Calculated properties

Cu3As2O8 in #2, -1.5% uniaxial strain parallel to [100]; DFT-PBEsol (remark: not the ground state); DOS within ~0.4 eV of EF: 0.271 states/eV per atom; spin polarization ratio near the Fermi energy: 12.11 %; maximum local spin moment: 0.528 μB; elastic strain energy: 0.660 meV/atom; longitudinal stress in uniaxial tension (+) or compression (−): -1.113 GPa
Ca4PdSe6 in R-3c; DFT-PBEsol; elastic stiffness coefficient c33: 72.41 GPa; elastic stiffness coefficient c44: 7.72 GPa; longitudinal sound velocity vl (polycrystalline): 3.463 km s⁻¹